First-principles data

Compound  Symmetry  System  Method  Result  experiment
Mo3TlTe3  P63/m  -1% biaxial strain in the (10-10) plane  PBEsol  c lattice constant 4.517 Å; ρ 8.373 g/cc; mean NN distance 2.833 Å; shortest bond length from Te to its first coordination sphere 2.807 Å; maximum first-shell bond length around tellurium 2.841 Å; out-of-plane strain normal to (10-10) 0.956 %  unstrained Mo3TlTe3 (P63/m): c = 4.594 Å
Li2BrCl  Fd-3m  -  PBEsol  E_f -1.77 eV per atom  -
CdMgC2S6  R-3  +0.5% biaxial strain in the (0001) plane  PET-MAD-S 1.6 (machine-learned potential)  strain energy per atom 0.321 meV atom⁻¹; direction-averaged in-plane stress σip (positive for tension) 0.540 GPa  -
Os6Al2C  P4/mmm  -  PBEsol  ρ 16.59 g/cc; mean NN distance 2.311 Å; unit-cell edge length a 4.012 Å; c lattice constant 7.511 Å; average first-shell bond length around the Os site 2.589 Å  -
Ti3Fe5  Im-3m  -  PBEsol  net magnetic moment μ 0.53 μ_B/atom  -
FeB-type MnB  Pnma  -  PBEsol  net magnetic moment μ 0.87 μ_B/atom  saturation moment per atom 0.96 μB
HfGeO4  P-4m2  -  GW (G₀W₀@PBE)  calculated direct gap Eg,dir 2.462 eV  -
LaScO3  P3m1  -  PBE  average electron effective mass 1.05 m_e  -